Computed values

Calculations on a Zn atom (bonded to 5 O at 1.97 to 2.26 Å) in a-InZnO (In:Zn = 1:5) (quenched structure 5, no defects) with HSE06 on r²SCAN geometries (remark: such values missed their lab check; a learned potential made the glass) yield a zinc-67 quadrupolar coupling C_Q of -18.8 MHz.
With LAK on r²SCAN geometries, we obtain for a Zn atom (bonded to 5 O; 2.42 Å from the defect) at interstitial H (charge -1; as a hydroxyl; nearest metals Zn at 2.4 Å, Zn at 2.4 Å, Zn at 2.4 Å, Zn at 2.4 Å and In at 2.5 Å) in a-InZnO (In:Zn = 1:2) (remark: such values missed their lab check; a learned potential made the glass; it may ionize in a larger cell; metals trap two of the electrons, and in HSE06 such forms are almost never as stable as charge +1) a zinc-67 quadrupolar coupling C_Q of -11.2 MHz.
With DFT-r2SCAN, we obtain for a Zn atom (bonded to 4 O at 1.92 to 2.00 Å) in amorphous In-Ga-Zn-O (In:Ga:Zn = 1:4:1) (quenched structure 5, no defects) (remark: such values missed their lab check; a learned potential made the glass) a zinc-67 quadrupolar coupling C_Q of 12.6 MHz and a η (EFG) of 0.70.
Calculations on a Zn atom (bonded to 4 O at 1.86 to 2.04 Å) in a-GaZnO (Ga:Zn = 2:1) (quenched structure 6, no defects) with DFT-r2SCAN (remark: such values missed their lab check; a learned potential made the glass) yield a zinc-67 quadrupolar coupling C_Q of 23.2 MHz and a η (EFG) of 0.79.
Calculations on a Zn atom (bonded to 6 O; 3.52 Å from the defect) at an O vacancy holding two H (charge 0; as two H on metals; the missing O was bonded to 1 In and 2 Zn; nearest metals Zn at 2.0 Å, In at 2.0 Å, Zn at 2.3 Å, In at 3.2 Å and Ga at 3.5 Å) in amorphous In-Ga-Zn-O (In:Ga:Zn = 3:1:2) with LAK on r²SCAN geometries (remark: such values missed their lab check; a learned potential made the glass) yield a zinc-67 quadrupolar coupling C_Q of 12.2 MHz.
With HSE06 on r²SCAN geometries, we obtain for a Zn atom (bonded to 4 O at 1.91 to 2.05 Å) in amorphous In-Zn oxide (In:Zn = 5:1) (defect-free, quenched sample 6) (remark: such values missed their lab check; a learned potential made the glass) a zinc-67 quadrupolar coupling C_Q of 24.0 MHz.
With HSE06 on r²SCAN geometries, we obtain for a Zn atom (bonded to 4 O at 1.93 to 2.08 Å) in a-GaZnO (Ga:Zn = 1:2) (quenched structure 5, no defects) (remark: such values missed their lab check; a learned potential made the glass) a zinc-67 quadrupolar coupling C_Q of 26.0 MHz.
With DFT-r2SCAN, we obtain for a Zn atom (bonded to 4 O; 3.39 Å from the defect) at an O vacancy holding two H (charge 0; as two H on metals; the missing O was bonded to 1 In, 1 Ga and 2 Zn; nearest metals In at 2.1 Å, Zn at 2.1 Å, Zn at 2.1 Å, Ga at 2.5 Å and Zn at 3.4 Å) in amorphous In-Ga-Zn-O (In:Ga:Zn = 1:1:2) (remark: such values missed their lab check; a learned potential made the glass) a zinc-67 quadrupolar coupling C_Q of -27.3 MHz and a η (EFG) of 0.69.
Calculations on a Zn atom (bonded to 4 O at 1.92 to 2.09 Å) in amorphous In-Ga-Zn-O (In:Ga:Zn = 1:2:1) (quenched structure 7, no defects) with DFT-r2SCAN (remark: such values missed their lab check; a learned potential made the glass) yield a zinc-67 quadrupolar coupling C_Q of -22.5 MHz and a η (EFG) of 0.69.
With DFT-r2SCAN, we obtain for a Zn atom (bonded to 4 O at 1.92 to 2.11 Å) in amorphous In-Ga-Zn-O (In:Ga:Zn = 2:3:1) (quenched structure 8, no defects) (remark: such values missed their lab check; a learned potential made the glass) a zinc-67 quadrupolar coupling C_Q of -23.3 MHz and a η (EFG) of 0.73.
With HSE06 on r²SCAN geometries, we obtain for a Zn atom (bonded to 4 O at 1.94 to 2.05 Å) in amorphous In-Ga-Zn-O (In:Ga:Zn = 4:1:1) (quenched structure 7, no defects) (remark: such values missed their lab check; a learned potential made the glass) a zinc-67 quadrupolar coupling C_Q of 15.5 MHz.
Calculations on a Zn atom (bonded to 4 O; to 5 O without the defect; 2.57 Å from the defect) at an O vacancy with one H 3.1 Å away (charge -1; as H on metal; the missing O was bonded to 1 Ga and 2 Zn; the metals nearest to the vacant site are Zn at 1.6 Å, Ga at 1.6 Å, Zn at 2.2 Å, Zn at 2.6 Å and In at 3.3 Å) in amorphous In-Ga-Zn-O (In:Ga:Zn = 2:1:1) with LAK on r²SCAN geometries (remark: such values missed their lab check; a learned potential made the glass; the structure isn't a minimum in HSE06; it may ionize in a larger cell; metals trap two of the electrons, and in HSE06 such forms are almost never as stable as charge +1) yield a zinc-67 quadrupolar coupling C_Q of -20.6 MHz.
With DFT-r2SCAN, we obtain for a Zn atom (bonded to 4 O at 1.90 to 2.16 Å) in a-GaZnO (Ga:Zn = 1:5) (quenched structure 6, no defects) (remark: such values missed their lab check; a learned potential made the glass) a zinc-67 quadrupolar coupling C_Q of -19.4 MHz and a η (EFG) of 0.66.
Calculations on a Zn atom (bonded to 4 O; 2.34 Å from the defect) at interstitial H (charge -1; as a hydroxyl; nearest metals Zn at 2.3 Å, Zn at 2.4 Å, In at 2.5 Å, Zn at 2.7 Å and Ga at 2.8 Å) in amorphous In-Ga-Zn-O (In:Ga:Zn = 5:1:3) with LAK on r²SCAN geometries (remark: such values missed their lab check; a learned potential made the glass; the structure isn't a minimum in HSE06; it may ionize in a larger cell; metals trap two of the electrons, and in HSE06 such forms are almost never as stable as charge +1; includes a lasting rearrangement of the glass) yield a zinc-67 quadrupolar coupling C_Q of 21.0 MHz.
Calculations on a Zn atom (bonded to 5 O; to 4 O without the defect; 2.43 Å from the defect) at an O vacancy holding one H (charge -1; as H on metal; the missing O was bonded to 4 In; nearest metals In at 1.5 Å, In at 2.1 Å, In at 2.2 Å, In at 2.5 Å and Zn at 3.7 Å) in amorphous In-Ga-Zn-O (In:Ga:Zn = 5:1:6) with DFT-r2SCAN (remark: such values missed their lab check; a learned potential made the glass; it may ionize in a larger cell; metals trap two of the electrons, and in HSE06 such forms are almost never as stable as charge +1) yield a zinc-67 quadrupolar coupling C_Q of -23.7 MHz and a η (EFG) of 0.66.
With HSE06 on r²SCAN geometries, we obtain for a Zn atom (bonded to 4 O; 3.95 Å from the defect) at an O vacancy holding two H (charge 0; as two H on metals; the missing O was bonded to 3 In and 1 Zn; nearest metals In at 1.7 Å, Zn at 2.3 Å, In at 2.4 Å, In at 2.7 Å and In at 3.6 Å) in a-InZnO (In:Zn = 1:3) (remark: such values missed their lab check; a learned potential made the glass) a zinc-67 quadrupolar coupling C_Q of 19.7 MHz.
Calculations on a Zn atom (bonded to 4 O at 1.90 to 2.19 Å) in a-InZnO (In:Zn = 2:1) (quenched structure 3, no defects) with DFT-r2SCAN (remark: such values missed their lab check; a learned potential made the glass) yield a zinc-67 quadrupolar coupling C_Q of 29.0 MHz and a η (EFG) of 0.35.
With HSE06 on r²SCAN geometries, we obtain for a Zn atom (bonded to 4 O; 3.65 Å from the defect) at an O vacancy holding one H (charge -1; as H on metal; the missing O was bonded to 2 Ga and 1 Zn; nearest metals Ga at 1.5 Å, Ga at 1.5 Å, Zn at 2.0 Å, Zn at 3.8 Å and In at 3.8 Å) in InGaZnO$_4$ in the amorphous phase (remark: such values missed their lab check; a learned potential made the glass; metals trap two of the electrons, and in HSE06 such forms are almost never as stable as charge +1) a zinc-67 quadrupolar coupling C_Q of -12.9 MHz.
Calculations on a Zn atom (bonded to 4 O; 3.79 Å from the defect) at an O vacancy (charge 0; the missing O was bonded to 1 In, 1 Ga and 1 Zn; nearest metals Ga at 1.7 Å, Zn at 1.8 Å, Zn at 2.6 Å, In at 2.9 Å and Ga at 3.7 Å) in amorphous In-Ga-Zn-O (In:Ga:Zn = 2:1:2) with DFT-r2SCAN (remark: such values missed their lab check; a learned potential made the glass) yield a zinc-67 quadrupolar coupling C_Q of 22.9 MHz and a η (EFG) of 0.88.
Calculations on a Zn atom (bonded to 4 O at 1.91 to 2.08 Å) in amorphous In-Ga-Zn oxide (In:Ga:Zn = 1:1:4) (defect-free, quenched sample 6) with HSE06 on r²SCAN geometries (remark: such values missed their lab check; a learned potential made the glass) yield a zinc-67 quadrupolar coupling C_Q of 22.8 MHz.
With HSE06 on r²SCAN geometries, we obtain for a Zn atom (with a share of the trapped electrons; neighbours O at 1.91, 2.01 and 2.17 Å; nearest metal Ga at 2.39 Å; 1.48 Å from the defect) at an O vacancy with one H 3.5 Å away (charge -1; as H on metal; the missing O was bonded to 1 Ga and 3 Zn; the metals nearest to the vacant site are Zn at 1.5 Å, Ga at 1.7 Å, Zn at 2.0 Å, In at 3.3 Å and Ga at 3.5 Å) in amorphous In-Ga-Zn-O (In:Ga:Zn = 3:2:1) (remark: such values missed their lab check; a learned potential made the glass; metals trap two of the electrons, and in HSE06 such forms are almost never as stable as charge +1; the sign means little, as η is near 1) a zinc-67 quadrupolar coupling C_Q of 28.5 MHz and a η (EFG) of 0.95.
Calculations on a Zn atom (bonded to 4 O at 1.90 to 2.04 Å) in amorphous In-Ga-Zn-O (In:Ga:Zn = 1:3:6) (quenched structure 5, no defects) with DFT-r2SCAN (remark: such values missed their lab check; a learned potential made the glass) yield a zinc-67 quadrupolar coupling C_Q of -19.0 MHz and a η (EFG) of 0.15.
Calculations on a Zn atom (bonded to 4 O; 2.72 Å from the defect) at an O vacancy holding two H (charge 0; as two H on metals; the missing O was bonded to 2 In and 1 Ga; nearest metals In at 1.8 Å, Ga at 2.0 Å, In at 2.9 Å, Zn at 3.1 Å and In at 3.3 Å) in amorphous In-Ga-Zn-O (In:Ga:Zn = 3:1:1) with HSE06 on r²SCAN geometries (remark: such values missed their lab check; a learned potential made the glass; includes a lasting rearrangement of the glass) yield a zinc-67 quadrupolar coupling C_Q of 19.5 MHz.
With HSE06 on r²SCAN geometries, we obtain for a Zn atom (with a share of the trapped electrons; neighbours O at 1.95, 1.96 and 2.50 Å; nearest metal Ga at 2.34 Å; 2.27 Å from the defect) at interstitial H (charge -1; as a hydroxyl; nearest metals Zn at 2.2 Å, Zn at 2.3 Å, Zn at 2.4 Å, Zn at 2.5 Å and Zn at 2.8 Å) in a-GaZnO (Ga:Zn = 1:1) (remark: such values missed their lab check; a learned potential made the glass; metals trap two of the electrons; includes a lasting rearrangement of the glass) a zinc-67 quadrupolar coupling C_Q of 44.2 MHz and a η (EFG) of 0.52.
With HSE06 on r²SCAN geometries, we obtain for a Zn atom (bonded to 4 O; 2.47 Å from the defect) at interstitial H (charge -1; as a hydroxyl; nearest metals Zn at 2.5 Å, In at 2.7 Å, Zn at 2.7 Å, Zn at 2.8 Å and In at 3.1 Å) in amorphous In-Ga-Zn-O (In:Ga:Zn = 2:1:3) (remark: such values missed their lab check; a learned potential made the glass; metals trap two of the electrons, and in HSE06 such forms are almost never as stable as charge +1; includes a lasting rearrangement of the glass) a zinc-67 quadrupolar coupling C_Q of -32.3 MHz.
Calculations on a Zn atom (bonded to 4 O at 1.95 to 2.12 Å) in amorphous In-Ga-Zn-O (In:Ga:Zn = 10:1:1) (quenched structure 5, no defects) with HSE06 on r²SCAN geometries (remark: such values missed their lab check; a learned potential made the glass) yield a zinc-67 quadrupolar coupling C_Q of -25.2 MHz.